Stillinger-Weber (force field) predicts that HgZn<sub>4</sub>Se<sub>2</sub>S<sub>2</sub>Te in No. 6 has a volume of 23.6 Å³/atom.
DFT-HSE06 gives Ca<sub>10</sub>LiIn intermetallic in No. 2 a volume of 39.4 Å³/atom.
optB88-vdW predicts that BaZnSe<sub>2</sub> (barium zinc selenide) in No. 84 has a volume of 35.3 Å³/atom.
r2SCAN+D3(BJ)-ATM predicts that Cd<sub>2</sub>ZnSe<sub>3</sub> (cadmium zinc selenide) in No. 44 has a volume of 26.3 Å³/atom.